First-principles data

crystal; symmetry; method; net magnetic moment μ [μB per atom]
Cs8(NO2)(N3)7; P42cm; DFT-r2SCAN; 0.00
monoclinic V2OF8; C2/c; r2SCAN+U+rVV10; 0.00
monoclinic CuO; -; r2SCAN+U; 0.00
olivine-type Al2MgS4; -; DFT-HSE06; 0.00
rhombohedral ZnBa3O4; R-3c; DFT-r2SCAN; 0.00
CeCo3B2; P6/mmm; DFT-r2SCAN; 0.00
orthorhombic InNa5O4; Pmmn; DFT-HSE06; 0.00
Ce3PtZrO9; Fmmm; DFT-r2SCAN; 0.00
orthorhombic Ag5Os4Re5Hf12; Cmmm; DFT-r2SCAN; 0.00
In2Ga3Sb3As2; Imm2; r2SCAN+rVV10; 0.00
tetragonal Bi2W6Ta7Na; P4/mmm; DFT-r2SCAN; 0.00
orthorhombic PtNiTa; Pmmn; DFT-r2SCAN; 0.00
trigonal Rh4Zr8B19; P-3m1; DFT-r2SCAN; 0.00
tetragonal InMg6LiO8; I4/mmm; r2SCAN+rVV10; 0.00
Y2RuSi; Amm2; DFT-r2SCAN; 0.00
SrZn11; I41/amd; DFT-r2SCAN; 0.00
LaPdNH2; P4/mmm; DFT-r2SCAN; 0.00
rhombohedral AlY31Ca16O64; R-3m; DFT-r2SCAN; 0.00
orthorhombic Ag2S; P212121; r2SCANh; 0.00
hexagonal AlBaGe; P-6m2; DFT-r2SCAN; 0.00
rhombohedral Zr3Sc2S9; R-3m; r2SCAN+rVV10; 0.00
wulfenite (MoPbO4); I41/a; DFT-r2SCAN; 0.00
full-Heusler AlTaRu2; -; r2SCANh; 0.00
orthorhombic CdSi2As3I; Ama2; r2SCAN+rVV10; 0.00